Computed values

* Y4CoGa12 [Im-3m, no. 229], fluorine at an interstitial site (F(i)): r²SCAN binding energy of an extra fluorine atom to the host lattice 2.33 eV, relaxation volume Ω_rel of an interstitial fluorine atom 15.8 Å^3, M_tot(host cell + one F atom) − M_tot(host cell) 0.00 Bohr magnetons
* Mn3CoSi4 [R3, no. 146], fluorine at an interstitial site (F(i)): r²SCAN (remark: with the framework broken) binding energy of an extra fluorine atom to the host lattice -0.56 eV
* ZrSiO4 [I41/amd, no. 141], fluorine at an interstitial site (F(i)): r²SCAN binding energy of an extra fluorine atom to the host lattice -1.22 eV, relaxation volume Ω_rel of an interstitial fluorine atom 3.5 Å^3, M_tot(host cell + one F atom) − M_tot(host cell) 1 Bohr magnetons
* Zr4SiN2 [Cmcm], interstitial F: r²SCAN binding energy of an extra fluorine atom to the host lattice 2.99 eV, relaxation volume Ω_rel of an interstitial fluorine atom 7.7 Å^3, M_tot(host cell + one F atom) − M_tot(host cell) 0.00 Bohr magnetons
* TaW7 [P4/mmm, no. 123], fluorine at an interstitial site (F(i)): r²SCAN binding energy of an extra fluorine atom to the host lattice -2.08 eV, relaxation volume Ω_rel of an interstitial fluorine atom 11.9 Å^3, M_tot(host cell + one F atom) − M_tot(host cell) 0.00 Bohr magnetons
* Ba4AlSi3 [Pmm2, no. 25], fluorine at an interstitial site (F(i)): r²SCAN binding energy of an extra fluorine atom to the host lattice 5.50 eV, relaxation volume Ω_rel of an interstitial fluorine atom 13.7 Å^3, M_tot(host cell + one F atom) − M_tot(host cell) 0.26 Bohr magnetons
* Ti5Si [R32, no. 155], fluorine at an interstitial site (F(i)): LDA binding energy of an extra fluorine atom to the host lattice 3.29 eV, relaxation volume Ω_rel of an interstitial fluorine atom 8.8 Å^3, M_tot(host cell + one F atom) − M_tot(host cell) 0.00 Bohr magnetons
* CdBeTe2 [Pna21, no. 33], fluorine at an interstitial site (F(i)): r2SCAN+rVV10 (remark: may include the filling of a band) binding energy of an extra fluorine atom to the host lattice 2.75 eV
* HfTa2C2 [Immm, no. 71], fluorine at an interstitial site (F(i)): r²SCAN binding energy of an extra fluorine atom to the host lattice 2.78 eV, relaxation volume Ω_rel of an interstitial fluorine atom 4.4 Å^3, M_tot(host cell + one F atom) − M_tot(host cell) 0.00 Bohr magnetons
* Zr3GeN2 [P63/mmc, no. 194], fluorine at an interstitial site (F(i)): r²SCAN binding energy of an extra fluorine atom to the host lattice 2.65 eV, relaxation volume Ω_rel of an interstitial fluorine atom 8.9 Å^3, M_tot(host cell + one F atom) − M_tot(host cell) 0.00 Bohr magnetons
* ScPd15Cu4 [P4/mmm], interstitial F: r²SCAN binding energy of an extra fluorine atom to the host lattice 0.86 eV, relaxation volume Ω_rel of an interstitial fluorine atom 13.9 Å^3, M_tot(host cell + one F atom) − M_tot(host cell) 0.00 Bohr magnetons
* ordered TiGe0.5Si1.5 [Pmmn, no. 59], fluorine at an interstitial site (F(i)): r²SCAN binding energy of an extra fluorine atom to the host lattice 0.07 eV, relaxation volume Ω_rel of an interstitial fluorine atom 17.3 Å^3, M_tot(host cell + one F atom) − M_tot(host cell) 0.00 Bohr magnetons
* Ta2V2C3 [C2/m, no. 12], fluorine at an interstitial site (F(i)): r²SCAN binding energy of an extra fluorine atom to the host lattice 2.23 eV, relaxation volume Ω_rel of an interstitial fluorine atom 7.5 Å^3, M_tot(host cell + one F atom) − M_tot(host cell) 0.00 Bohr magnetons
* inverse spinel Zn2SnO4 [Imma], interstitial F: r²SCAN (remark: may include the filling of a band) binding energy of an extra fluorine atom to the host lattice -0.31 eV
* RbIr2Sb2 [I4/mmm], interstitial F: r2SCAN+rVV10 binding energy of an extra fluorine atom to the host lattice 3.45 eV, relaxation volume Ω_rel of an interstitial fluorine atom 31.1 Å^3, M_tot(host cell + one F atom) − M_tot(host cell) 0.00 Bohr magnetons
* Sc11Ge10 [I4/mmm, no. 139], fluorine at an interstitial site (F(i)): GGA-PBEsol binding energy of an extra fluorine atom to the host lattice 3.22 eV, relaxation volume Ω_rel of an interstitial fluorine atom 9.8 Å^3, M_tot(host cell + one F atom) − M_tot(host cell) 0.00 Bohr magnetons
* V3B2 [P4/mbm], interstitial F: r²SCAN binding energy of an extra fluorine atom to the host lattice -0.37 eV, relaxation volume Ω_rel of an interstitial fluorine atom 9.1 Å^3, M_tot(host cell + one F atom) − M_tot(host cell) 0.00 Bohr magnetons
* Y2Zr2N3 [C2/m, no. 12], fluorine at an interstitial site (F(i)): r²SCAN binding energy of an extra fluorine atom to the host lattice 4.31 eV, relaxation volume Ω_rel of an interstitial fluorine atom 2.3 Å^3, M_tot(host cell + one F atom) − M_tot(host cell) 0.00 Bohr magnetons
* Zr7Pt10 [Cmce, no. 64], fluorine at an interstitial site (F(i)): r²SCAN binding energy of an extra fluorine atom to the host lattice 1.96 eV, relaxation volume Ω_rel of an interstitial fluorine atom 11.7 Å^3, M_tot(host cell + one F atom) − M_tot(host cell) 0.00 Bohr magnetons
* BaPtSi2 [Pmmn], interstitial F: revTPSS binding energy of an extra fluorine atom to the host lattice 3.80 eV, relaxation volume Ω_rel of an interstitial fluorine atom 8.1 Å^3, M_tot(host cell + one F atom) − M_tot(host cell) 0.00 Bohr magnetons
* Sc6CN2 [C2/m], interstitial F: r²SCAN binding energy of an extra fluorine atom to the host lattice 5.67 eV, relaxation volume Ω_rel of an interstitial fluorine atom -1.4 Å^3, M_tot(host cell + one F atom) − M_tot(host cell) 0.00 Bohr magnetons
* CaMg4Au2 [P42/mnm, no. 136], fluorine at an interstitial site (F(i)): r²SCAN binding energy of an extra fluorine atom to the host lattice 4.79 eV, relaxation volume Ω_rel of an interstitial fluorine atom 6.3 Å^3, M_tot(host cell + one F atom) − M_tot(host cell) 0.00 Bohr magnetons
* Bi2Mg4O9 [P-3c1], interstitial F: r²SCAN (remark: with one O atom pushed out of its site, with the framework broken) binding energy of an extra fluorine atom to the host lattice -0.30 eV
* Al3O3N [R-3m, no. 166], fluorine at an interstitial site (F(i)): r²SCAN (remark: may include the filling of a band) binding energy of an extra fluorine atom to the host lattice -0.43 eV